{"compound": "gaseous SF3", "system": "name: sulfur trifluoride", "method": "r²SCAN-D4//ωB97X-D3(BJ)", "adiabatic ionization energy [eV]": 8.51}
{"compound": "gaseous Cu(NMe2)2", "system": "name: bis(dimethylamido)copper", "method": "ωB97M-V//ωB97X-D3(BJ)", "remark": "not checked against measurements; the double hybrid and the other functionals disagree; a ground state's spin is unsure; spin-contaminated", "adiabatic ionization energy [eV]": 6.39}
{"compound": "gaseous CoCp(CNMe)", "system": "name: (cyclopentadienyl)(methyl isocyanide)cobalt", "method": "B2GP-PLYP-D3(BJ)//ωB97X-D3(BJ)", "remark": "not checked against measurements", "adiabatic ionization energy [eV]": 6.59, "adiabatic electron affinity [eV]": 0.28}
{"compound": "gaseous SF5Cl", "system": "name: chloropentafluorosulfur", "method": "CCSD(T)//ωB97X-D3(BJ)", "adiabatic ionization energy [eV]": 11.91, "adiabatic electron affinity [eV]": 2.41}
{"compound": "gaseous PtOBr2", "system": "name: dibromooxoplatinum", "method": "PBE0-D3(BJ)//ωB97X-D3(BJ)", "remark": "not checked against measurements; a ground state's spin is unsure", "adiabatic ionization energy [eV]": 9.36, "vertical electron affinity [eV]": 3.45, "adiabatic electron affinity [eV]": 3.63}
{"compound": "gaseous nPrCOOH", "system": "name: butyric acid", "method": "CCSD(T)//ωB97X-D3(BJ)", "remark": "not checked against measurements", "adiabatic ionization energy (the cation is rearranged) [eV]": 9.45}
{"compound": "gaseous AlH2(NiPr2)", "system": "name: (diisopropylamido)dihydridoaluminium", "method": "B2GP-PLYP-D3(BJ)//ωB97X-D3(BJ)", "remark": "not checked against measurements", "adiabatic ionization energy [eV]": 7.59}
{"compound": "gaseous C8H9 (SMILES C[CH]c1ccccc1)", "method": "ωB97M-V//ωB97X-D3(BJ)", "remark": "not checked against measurements", "adiabatic ionization energy [eV]": 6.73}
{"compound": "gaseous C4H5O2 (SMILES O=C1[CH]CCO1)", "method": "ωB97M-V//ωB97X-D3(BJ)", "remark": "not checked against measurements", "adiabatic ionization energy (the cation is rearranged) [eV]": 8.38}
{"compound": "gaseous AlFCl", "system": "name: chlorofluoroaluminium", "method": "B2GP-PLYP-D3(BJ)//ωB97X-D3(BJ)", "adiabatic ionization energy [eV]": 8.20}
{"compound": "gaseous Se(iPr)2", "system": "name: diisopropylselenium", "method": "ωB97M-V//ωB97X-D3(BJ)", "remark": "not checked against measurements", "adiabatic ionization energy [eV]": 7.84}
{"compound": "gaseous SnH(thf)", "system": "name: hydrido(tetrahydrofuran)tin", "method": "ωB97M-V//ωB97X-D3(BJ)", "remark": "not checked against measurements", "adiabatic ionization energy [eV]": 5.71}
{"compound": "gaseous CHFCl", "system": "name: chlorofluoromethyl radical", "method": "B2GP-PLYP-D3(BJ)//ωB97X-D3(BJ)", "adiabatic ionization energy [eV]": 8.41, "adiabatic electron affinity [eV]": 1.04}
{"compound": "gaseous Rh(acac)2", "system": "name: bis(acetylacetonato)rhodium", "method": "B2GP-PLYP-D3(BJ)//ωB97X-D3(BJ)", "remark": "not checked against measurements; a ground state's spin is unsure", "adiabatic ionization energy [eV]": 7.35}
{"compound": "gaseous GaF3", "system": "name: gallium trifluoride", "method": "PBE0-D3(BJ)//ωB97X-D3(BJ)", "remark": "not checked against measurements", "adiabatic ionization energy [eV]": 13.65, "vertical electron affinity [eV]": 0.77, "adiabatic electron affinity [eV]": 1.88, "anion vertical detachment energy [eV]": 3.23}
{"compound": "gaseous GeCl2(O2CH)", "system": "name: dichloro(formato)germanium", "method": "ωB97M-V//ωB97X-D3(BJ)", "remark": "not checked against measurements", "adiabatic ionization energy [eV]": 7.58}
{"compound": "gaseous CF2OH", "method": "ωB97M-V//ωB97X-D3(BJ)", "remark": "not checked against measurements", "adiabatic ionization energy [eV]": 7.68}
{"compound": "gaseous AlMe2(NiPr2)", "system": "name: (diisopropylamido)dimethylaluminium", "method": "r²SCAN-D4//ωB97X-D3(BJ)", "remark": "not checked against measurements", "adiabatic ionization energy [eV]": 6.96}
{"compound": "gaseous ZrCl4(C2H4)", "system": "name: tetrachloro(ethylene)zirconium", "method": "PBE0-D3(BJ)//ωB97X-D3(BJ)", "remark": "not checked against measurements; DFT may falsely share the charge between the ion's pieces", "adiabatic ionization energy (the cation is in loosely held pieces) [eV]": 9.56}
{"compound": "gaseous OsOF", "system": "name: fluorooxoosmium", "method": "B2GP-PLYP-D3(BJ)//ωB97X-D3(BJ)", "remark": "not checked against measurements; a ground state's spin is unsure", "adiabatic ionization energy [eV]": 9.50}
{"compound": "gaseous Ru(OH)2", "system": "name: dihydroxoruthenium", "method": "B2GP-PLYP-D3(BJ)//ωB97X-D3(BJ)", "remark": "not checked against measurements; a ground state's spin is unsure", "adiabatic ionization energy [eV]": 8.63}
{"compound": "gaseous GaF2(py)", "system": "name: difluoro(pyridine)gallium", "method": "ωB97M-V//ωB97X-D3(BJ)", "remark": "not checked against measurements", "adiabatic ionization energy [eV]": 6.38}
{"compound": "gaseous Pt(CO)", "system": "name: carbonylplatinum", "method": "r²SCAN-D4//ωB97X-D3(BJ)", "adiabatic ionization energy [eV]": 9.45}
{"compound": "gaseous MoS2", "system": "name: molybdenum disulfide", "method": "ωB97M-V//ωB97X-D3(BJ)", "remark": "not checked against measurements", "adiabatic ionization energy [eV]": 8.11, "vertical electron affinity [eV]": 2.30, "adiabatic electron affinity [eV]": 2.68, "anion vertical detachment energy [eV]": 3.04}